Compound  Symmetry  System  Method  Remark  Magnetic moment per atom [Bohr magnetons per atom]
Al3CuTi2  P63/mmc  (10-10) facet, thickness t = 8.9 Å  r2SCAN+D3(BJ)  -  0.34
CoGeO3  C2/c  -  r2SCAN+rVV10  -  0.60
VCrTlI6  P312  (11-20) facet, thickness t = 14.2 Å  HSE06  -  0.67
SnCo8  I4/mmm  -  PBEsol  -  1.25
Bi2CeLi3  P-3m1  (10-10) facet, thickness t = 12.1 Å  r2SCAN  -  0.17
NbFeSr2O6  P21/c  (010) facet, thickness t = 11.1 Å  GAM  not the ground state  0.50
NiPt2Fe  I-4m2  (100) facet, thickness t = 9.3 Å  PBEsol  -  1.12
Ni5Pd4CoFe  Cm  -  optPBE-vdW  -  0.83
GaCo3Fe2  P-3m1  -  r2SCAN+rVV10  -  1.67
VOF2  Imm2  ultrathin sheet, 3 ML  r2SCAN+D3(BJ)  -  0.25
CoSn2  I4/mcm  (101) surface, 4.1 Å film  vdW-DF-C09  -  0.17
In2VTi3  Amm2  -  rSCAN  doubtful  0.05